First-principles data

When a vacancy on the O sublattice in cubic Bi3Ga5O12 (space group No. 230) is calculated with HSE06 (remark: further charges may be stable), the (+2/0) charge transition level above the VBM is 2.28 eV and the (+2/0) charge transition level below the CBM is 2.13 eV.
We ran r2SCAN with HSE06 band edges on K substituting for Ba in orthorhombic BaGeOF4 (space group No. 57) (remark: further charges may be stable) and found that its (0/−1) charge transition level above the VBM is 1.73 eV and its (0/−1) charge transition level below the CBM is 4.55 eV.
We ran r2SCAN+U+rVV10 on the (001) face of tetragonal Rb2MnCl4 (space group No. 139) (Cl-terminated, with Rb beneath) and found that its γ_surf is 0.17 J/m2.
We ran r2SCAN+rVV10 with HSE06 band edges on antisite Rb on the Pr sublattice in triclinic Rb3Pr3P4S16 (space group No. 2) (site 2i at 0.26 0.72 0.26) (remark: 4f levels left out) and found that its (−1/−2) charge transition level above the VBM is 1.27 eV and its (−1/−2) charge transition level below the CBM is 2.00 eV.
We ran r2SCAN with HSE06 band edges on Li substituting for Zn in tetragonal AgZnAsO4 (space group No. 82) (remark: further charges may be stable) and found that its ZPL (e⁻ capture at q = 0) is 1.47 eV, its reorganisation energy λ for electron capture by a centre of charge 0 is 0.79 eV, its ⟨ħω⟩ (e⁻ capture, initial q = 0) is 54 meV, its classical barrier for electron capture by multiphonon emission at a center of charge 0 is 0.15 eV, its emission peak energy for radiative electron capture in charge state 0 is 0.69 eV and its free-to-bound emission linewidth at 300 K (electron capture in charge state 0) is 0.55 eV.
When a neutral vacancy on the Bi sublattice in orthorhombic Bi2O2S (space group No. 58) (Bi-rich) is calculated with r2SCAN, the unrelaxed defect formation energy is 6.57 eV.
We ran r2SCAN+rVV10 with HSE06 band edges on Dy substituting for Ge in beta-GeSe2 (site 4e at 0.17 0.15 0.28, in the growth that favours it most) and found that its ΔEf(q = +1) with the Fermi energy at the VBM is 1.23 eV, its ΔEf(q = 0) with the Fermi energy at the VBM is 2.34 eV and its ΔEf(q = -1) with the Fermi energy at the VBM is 3.03 eV.
When monoclinic Ag2MgSiSe3S (space group No. 8) is calculated with r2SCAN, the ΔEf is -0.64 eV/atom.